Formula, Space group, System, Method, Remark, Result
dissociative electron capture by gaseous CrO2F to give CrO2 + F⁻, -, -, ωB97M-V//ωB97X-D3(BJ), not checked against measurements; the double hybrid and the other functionals disagree, thermochemical threshold Eth(0 K) 1.45 eV
clean Cu(111), -, "reaction HfCp(NMe2)3 → C11H22HfN3* + H* (by C-H scission; HfCp(NMe2)3 = (cyclopentadienyl)tris(dimethylamido)hafnium) at a full inhibitor layer of diethyl sulfide (bound by Et2S → C4H9S* + ½ H2; 2.7 per nm²), 1.48 nm² cell", rev-vdW-DF2//r2SCAN+rVV10, "not checked against measurements; a product has no bond to the surface, and might desorb", "reaction energy to the adsorbed products, relative to the separated reactants 0.62 eV"
solid Ti(C5H5)(NMe2)2Cl, -, "molecular crystal, space group P21/c, 4 formula units per primitive cell", rev-vdW-DF2, -, mass per unit volume 1.365 g/cm³; unit cell dimension along the unique axis 10.967 Å; lowest zone-centre optical phonon wavenumber 25 cm^-1
4H-silicon carbide, P6_3mc, "Si-site W, 4H polytype, charge -1, spin 3/2, on the hexagonal site of Si, about C3v symmetry, nucleus: W with 4 C at 2.03 to 2.09 Å, part of the defect and with the most spin", DD-PBE0 on HSE06 geometries, "transition-metal guests' couplings missed their lab check; the orbital term is left out, and may be large; the isotropic part lacks core polarization", b(¹⁸³W) (hyperfine tensor with A∥ = a + 2b) 12.0 MHz
aqueous-phase conversion of [SbF5(OH)]⁻ to [SbF6]⁻ by HF with release of H2O, -, -, ωB97M-V/SMD//B3LYP-D4 with 12 explicit outer waters, "not checked against measurements, and ωB97M-V/SMD's mean absolute error on binding constants is 1.8 log units", log K at 25 °C -1.9; ΔrG⦵(25 °C) 10.9 kJ mol⁻¹
one Ne atom on free-standing monolayer 1T-HfS2 with one S vacancy in the upper face, -, -, RPBE-D3(0) on r2SCAN+rVV10 geometries, r2SCAN+rVV10 missed its lab check on the few such cases measured, "adsorption energy (in its physisorption well on the upper side, negative if bound) -0.069 eV; adsorption energy (in its physisorption well on the way out below, negative if bound) -0.040 eV"
a-HfO2 (6.7 OH/nm²), -, "inhibitor layer of hexafluoroacetylacetone (enol) (bound by Hhfac + OH* → C5HO2F6* + H2O), 1.19 nm² cell", optB88-vdW//r2SCAN+rVV10, r2SCAN+rVV10 missed its lab check on layers' densities and losses; one patch of a glass that a learned potential made, saturation coverage θ_sat (filled until no sites remain or further molecules gain over 0.6 eV less than the first) 2.5 molecules per nm²
2H-tungsten diselenide, P6_3/mmc, W-site Ca, HSE, -, highest thermodynamically stable charge state 0.00 e; lowest stable charge state q -2 e
clean Ir(111), -, "C atom (in C6H18HfN3; bonded to 3 H and N; C-N 1.45 Å) of the adsorbed product of the step Hf(NMe2)4 → Hf(NMe2)3* + NMe2*, coverage 0.98 per nm²", r2SCAN on r2SCAN+rVV10 geometries, the product may have lower forms; the hole is probably overscreened in this small cell, "atoms-in-molecules (AIM) charge on C with the core vacancy present and its charge counted -0.75 e; number of electrons gained by the adsorbate on core-hole formation from Bader analysis, which overestimates the charge transfer 0.61"
rutile germanium dioxide, -, "Ge-site Sb, charge +1, no free-carrier scattering, 1e20 defects/cm³, averaged over directions", PBEsol (partly with r2SCAN force constants) + T-matrix and Boltzmann transport, the same calculation in r2SCAN missed its lab check on dopants that give free carriers; the defect's scattering is probably a little low, κph at 300 K for a 20 nm phonon-boundary scattering length 13.1 W/(m·K); κph at 300 K for a 100 nm phonon-boundary scattering length 22.9 W/(m·K); κph at 300 K for a 1000 nm phonon-boundary scattering length 34.0 W/(m·K)
quartz (silica), P3_221, "pair made of O-site F and F in an interstitial position, charge -1, spin 1/2, about C1 symmetry, nucleus: O with 2 Si at 1.60 to 1.69 Å, 3.41 Å from the atom with the most spin", HSE, this charge is never the stable one, smallest-magnitude principal value of the ¹⁷O hyperfine tensor -12.4 MHz; intermediate-magnitude principal value of the ¹⁷O hyperfine tensor -12.5 MHz; principal component of A(¹⁷O) with the largest absolute value -19.5 MHz; core-polarization contribution to the ¹⁷O isotropic hyperfine coupling constant 1.41 MHz
bare W(110), -, "reaction Zr(NMe2)4 → C8H23N4Zr* + H* (by C-H scission; Zr(NMe2)4 = tetrakis(dimethylamido)zirconium) at a full inhibitor layer of acetylacetone (enol) (bound by Hacac → C5H7O2* + ½ H2; 2.7 per nm²), less one molecule per cell,, 1.48 nm² cell", r2SCAN+rVV10, -, length of the reacting C–H bond in the transition-state structure 1.42 Å; length of the reacting H–W bond in the transition-state structure 1.83 Å; length of the reacting C–W bond in the transition-state structure 2.49 Å
CCHCCH2O adsorbed on the Ru (10-11) facet, -, -, rev-vdW-DF2, -, "shortest interfacial C–Ru bond, adsorbate C to surface Ru 1.98 Å; shortest interfacial O–Ru bond, adsorbate O to surface Ru 2.09 Å; longest C–C bond in the adsorbed species 1.49 Å; length of the longest C-H bond within the adsorbed species 1.11 Å; length of the C–O bond in the adsorbed state 1.43 Å"
amorphous Nb2O5, -, one H2 molecule, r2SCAN+rVV10, not checked against measurements; a learned potential made the glass, "binding energy at the deepest site in the host (free gas as zero, negative if bound, median across 5 cells) -0.16 eV; ZPE-corrected solution energy at the most stable site (relative to the free gas, negative if bound, median of 5 cells) -0.05 eV"
silicon, -, "substitutional Cu impurity, in its lowest form at each charge", DD-r2SCAN, the spin is unsure, "lowest principal elastic dipole moment at charge 0 (positive sign: defect expands the lattice) -10.5 eV; intermediate eigenvalue of the elastic dipole tensor in charge state 0 (positive for lattice expansion) -1.3 eV; elastic dipole tensor, max. principal value (q = 0, > 0 for expansion) 5.1 eV"
C, Fd-3m, "B on C's site next to a vacancy of C, charge 0, spin 1/2, about Cs symmetry, nucleus: C with 4 C at 1.50 to 1.56 Å, 1.5 Å from the atom with the most spin, mean of 2 alike", r2SCAN on HSE06 geometries, may be spin-contaminated; in a test radical the isotropic part was over 25% off the all-electron value, A_iso(¹³C) -15.6 MHz; b(¹³C) (where A∥ = a + 2b) 1.18 MHz
tetragonal (P42/nmc) HfO2 with Sr on 3.12% of the cation sites and compensating vacancies on 1.56% of the O sites, -, "stress-free, one quasi-random Hf31SrO63 cell", r2SCAN+rVV10, "the tetragonal cell is distorted, and is tetragonal only on average", crystal volume per cation-sublattice site 33.41 Å³
gas-phase reaction Mo(NtBu)2(NEt2)2 → Mo(NtBu)2(NEt2) + NEt2, -, -, a collision-limit estimate on PBE0-D3(BJ), not checked against measurements, "upper-bound log10 k(p→∞) at 200 °C, with k in s⁻¹ -12.4; upper-bound log10 k(p→∞) at 300 °C, with k in s⁻¹ -6.5; upper-bound log10 k(p→∞) at 400 °C, with k in s⁻¹ -2.3"
"InGaZnO4 (amorphous, quench rate = 270 K/ps)", -, "O atom (bonded to 3 In; 3.78 Å from the defect) at an O vacancy holding two H (charge +2; as one H on metal and a hydroxyl; the missing O was bonded to 2 In and 1 Ga; nearest metals Ga at 1.8 Å, In at 2.4 Å, Zn at 2.9 Å, In at 3.0 Å and In at 3.7 Å)", LAK on r2SCAN geometries, such values missed their lab check; a learned potential made the glass, ¹⁷O quadrupolar coupling constant C_Q 3.51 MHz
"Cl ligand detachment on Al-terminated Al3Ti(110) (Al(N(CH3)2)Cl → Al(N(CH3)2) + Cl, all species adsorbed)", -, -, optB88-vdW//rev-vdW-DF2, the same calculation in rev-vdW-DF2 missed its lab check; the top lies below the separated reactants or products, energy barrier for the surface reaction from the adsorbed initial state 0.86 eV
the reaction Co(CH2CHCH2)* → Co(CH2CHCH)* + H* on Si-terminated CoSi2(111), -, -, optB88-vdW//rev-vdW-DF2, this method puts whole depositions too far uphill, "energy change of the surface reaction, each species adsorbed on its own 0.49 eV"
BHOC(CF3)(CHC(CF3)(O))(a) → BOC(CF3)(CHC(CF3)(O))(a) + H(a) on rhodium(111), -, -, r2SCAN+rVV10//rev-vdW-DF2, the same calculation in rev-vdW-DF2 missed its lab check; the slab's lower magnetic state isn't used, energy barrier for the surface reaction from the adsorbed initial state 0.03 eV
gas-phase dissociation AlCl2(SMe) → AlCl2 + SMe, -, -, PBE0-D3(BJ)//ωB97X-D3(BJ), not checked against measurements, BDE(0 K) 3.65 eV
Re2Al, I4/mmm, Al self-interstitial, RPBE + transition-state theory with r2SCAN vibrations, the same calculation in r2SCAN missed its lab check on diffusion in compounds; a lower path may exist, "log10(D_defect,c / cm² s⁻¹) at 300 °C -12.1"